Crystal & Case & Functional & Remark & Result \\
\hline
clean Cu(111) surface & inhibitor layer of tris(dimethylamino)(methyl)silane (bound by SiMe(NMe2)3 → SiC7H20N3* + ½ H2), surface cell area 1.48 nm² & optB88-vdW//r2SCAN+rVV10 & r2SCAN+rVV10 missed its lab check on layers' densities and losses; this layer may not form & incremental reaction energy per molecule from 0 to 0.7 molecules per nm² 0.15 eV; incremental reaction energy per molecule from 0.7 to 1.3 molecules per nm² -0.67 eV \\
clean Pt(111) surface & inhibitor layer of 3-hexyne (bound by hexyne → C6H9* + ½ H2), surface cell area 1.67 nm² & optB88-vdW//r2SCAN+rVV10 & r2SCAN+rVV10 missed its lab check on layers' densities and losses & incremental reaction energy per molecule from 0 to 0.6 molecules per nm² -2.41 eV; incremental reaction energy per molecule from 0.6 to 1.2 molecules per nm² -2.26 eV; incremental reaction energy per molecule from 1.2 to 1.8 molecules per nm² -2.05 eV; incremental reaction energy per molecule from 1.8 to 2.4 molecules per nm² -1.66 eV; incremental reaction energy per molecule from 2.4 to 3 molecules per nm² -0.81 eV; incremental reaction energy per molecule from 3 to 3.6 molecules per nm² 0.65 eV \\
amorphous HfO2 with 6.7 OH per nm² & inhibitor layer of butanethiol (bound by BuSH + OH* → C4H9S* + H2O), 1.19 nm² cell & HSE06-D3(BJ)//r2SCAN+rVV10 & r2SCAN+rVV10 missed its lab check on layers' densities and losses; one patch of a glass that a learned potential made & incremental reaction energy per molecule from 0 to 0.8 molecules per nm² -0.45 eV; incremental reaction energy per molecule from 0.8 to 1.7 molecules per nm² -0.44 eV; incremental reaction energy per molecule from 1.7 to 2.5 molecules per nm² -0.34 eV; incremental reaction energy per molecule from 2.5 to 3.3 molecules per nm² -0.31 eV; incremental reaction energy per molecule from 3.3 to 4.2 molecules per nm² 0.35 eV \\
bare Mo(110) surface & ordered monolayer of the thiol C6H5F9S (R-SH → RS* + ½ H2, R = 1H,1H,2H,2H-perfluorohexyl) & BEEF-vdW on rev-vdW-DF2 geometries & not checked against measurements; a small difference, which magnifies errors & ΔE_rxn per additional molecule for a coverage change from 2.38 to 2.86 nm⁻² (exothermic if negative) -3.0 eV; ΔE_rxn per additional molecule for a coverage change from 2.86 to 3.58 nm⁻² (exothermic if negative) -2.4 eV \\
bare Co(0001) surface & ordered monolayer of the phosphonic acid C11H23O3P (R-PO(OH)2 → RPO3H* + ½ H2, R = undec-10-enyl) & r2SCAN+rVV10 on rev-vdW-DF2 geometries & not checked against measurements; a small difference, which magnifies errors & ΔE_rxn per additional molecule for a coverage change from 3.17 to 3.81 nm⁻² (exothermic if negative) -3.2 eV; ΔE_rxn per additional molecule for a coverage change from 3.81 to 4.76 nm⁻² (exothermic if negative) -2.5 eV \\
hydroxylated α-quartz SiO2(0001) (9.7 geminal silanols/nm²) & ordered monolayer of the aminosilane C6H17NSi (O-H* + R-SiMe2(NMe2) → O-SiMe2R* + HNMe2, R = ethyl) & r2SCAN+rVV10 on rev-vdW-DF2 geometries & not checked against measurements; a small difference, which magnifies errors & ΔE_rxn per additional molecule for a coverage change from 1.95 to 2.44 nm⁻² (exothermic if negative) -0.7 eV; ΔE_rxn per additional molecule for a coverage change from 2.44 to 3.25 nm⁻² (exothermic if negative) 0.4 eV \\
clean W(110) surface & inhibitor layer of iodoethane (bound by EtI → C2H4* + I* + ½ H2), surface cell area 1.48 nm² & RPBE//r2SCAN+rVV10 & r2SCAN+rVV10 missed its lab check on layers' densities and losses; the first product reacted further & incremental reaction energy per molecule from 0 to 0.7 molecules per nm² -1.79 eV; incremental reaction energy per molecule from 0.7 to 1.3 molecules per nm² -1.77 eV; incremental reaction energy per molecule from 1.3 to 2 molecules per nm² -1.62 eV; incremental reaction energy per molecule from 2 to 2.7 molecules per nm² -0.55 eV; incremental reaction energy per molecule from 2.7 to 3.4 molecules per nm² 1.58 eV \\
bare TiN(100) slab & inhibitor layer of hexanethiol (bound by HexSH → C6H13S* + ½ H2), surface cell area 1.78 nm² & RPBE//r2SCAN+rVV10 & r2SCAN+rVV10 missed its lab check on layers' densities and losses; its electronic state is in doubt & incremental reaction energy per molecule from 5.6 to 6.2 molecules per nm² 2.19 eV \\
adsorbate-free anatase TiO2(101) & ordered monolayer of the amine C4H11N (R-NH2 → RNH2*, R = butyl) & r2SCAN+rVV10 on rev-vdW-DF2 geometries & not checked against measurements; a small difference, which magnifies errors & ΔE_rxn per additional molecule for a coverage change from 2.58 to 3.45 nm⁻² (exothermic if negative) -1.5 eV; ΔE_rxn per additional molecule for a coverage change from 3.45 to 5.17 nm⁻² (exothermic if negative) -1.3 eV \\
bare Ru(0001) & inhibitor layer of 1-hexyne (bound by BuCCH → C6H9* + ½ H2), 1.57 nm² cell & rev-vdW-DF2//r2SCAN+rVV10 & r2SCAN+rVV10 missed its lab check on layers' densities and losses & incremental reaction energy per molecule from 0 to 0.6 molecules per nm² -2.88 eV; incremental reaction energy per molecule from 0.6 to 1.3 molecules per nm² -2.84 eV; incremental reaction energy per molecule from 1.3 to 1.9 molecules per nm² -2.84 eV; incremental reaction energy per molecule from 1.9 to 2.5 molecules per nm² -2.76 eV; incremental reaction energy per molecule from 2.5 to 3.8 molecules per nm² -2.27 eV; incremental reaction energy per molecule from 3.8 to 4.4 molecules per nm² -2.56 eV \\
bare (111) surface of Cu2O & ordered monolayer of the amine C12H27N (R-NH2 → RNH2*, R = dodecyl) & rev-vdW-DF2 & not checked against measurements; a non-stoichiometric surface may be more stable; a small difference, which magnifies errors; at one density or more, not every molecule is bonded to the surface; at one density or more, includes a rearrangement of the surface & ΔE_rxn per additional molecule for a coverage change from 3.23 to 4.84 nm⁻² (exothermic if negative) -1.5 eV \\
amorphous Al2O3 with 7.2×10¹⁴ OH/cm² & inhibitor layer of pyrrole (bound by pyrrole + OH* → C4H4N* + H2O), surface cell area 1.11 nm² & r2SCAN+rVV10 & this method missed its lab check on layers' densities and losses; one patch of a glass that a learned potential made; sensitive to the site; the slab has a lower form; this layer may not form & incremental reaction energy per molecule from 0 to 0.9 molecules per nm² 0.09 eV; incremental reaction energy per molecule from 0.9 to 1.8 molecules per nm² 0.17 eV; incremental reaction energy per molecule from 1.8 to 2.7 molecules per nm² 0.27 eV; incremental reaction energy per molecule from 2.7 to 3.6 molecules per nm² 0.91 eV \\
a-Si3N4 with 4.3 F/nm² and 4.3 NH/nm² & inhibitor layer of (dimethylamino)trimethylsilane (bound by SiMe3(NMe2) → SiC3H9* + C2H6N*, opening a bond of the surface), surface cell area 1.16 nm² & optB88-vdW//r2SCAN+rVV10 & r2SCAN+rVV10 missed its lab check on layers' densities and losses; another form might fill its gaps; one patch of a glass that a learned potential made; the slab has a lower form; this layer may not form & incremental reaction energy per molecule from 0 to 0.9 molecules per nm² -0.99 eV; incremental reaction energy per molecule from 0.9 to 1.7 molecules per nm² 1.00 eV \\
hydrogen-terminated silicon (111) surface with a single hydrogen atom on every outermost silicon atom & ordered monolayer of the alkyne C8H6 (Si-H* + R-C≡CH → Si-CH=CHR*, R = phenyl) & BEEF-vdW on rev-vdW-DF2 geometries & not checked against measurements; a small difference, which magnifies errors & ΔE_rxn per additional molecule for a coverage change from 3.13 to 3.91 nm⁻² (exothermic if negative) -2.6 eV; ΔE_rxn per additional molecule for a coverage change from 3.91 to 5.21 nm⁻² (exothermic if negative) -0.7 eV \\
pristine (001) facet of monoclinic-phase WO3 & ordered monolayer of the carboxylic acid C12H24O2 (R-COOH → RCOO* + H*, R = undecyl, H* on a surface anion) & rev-vdW-DF2 & not checked against measurements; a small difference, which magnifies errors; at one density or more, protons moved, so the layer isn't quite the equation's product & ΔE_rxn per additional molecule for a coverage change from 1.84 to 3.69 nm⁻² (exothermic if negative) -2.3 eV \\